According to DFT (PBE), the (001) surface of TiMo (space group P21/m) (10.1 Å film) has a DOS within ~0.2 eV of EF of 1.334 states/eV per atom.

According to rev-vdW-DF2, a sheet of NbSeTe (space group P63mc) (1L nanosheet) has a DOS within ~0.2 eV of EF of 1.049 states/eV per atom.

At the DFT-LDA level, ZrMoN2(11-20) surface (space group P-6m2) (8.9 Å thick film) shows a DOS within ~0.2 eV of EF of 0.662 states/eV per atom.

According to AM05, AgAl (space group R-3m) has a DOS within ~0.2 eV of EF of 0.361 states/eV per atom.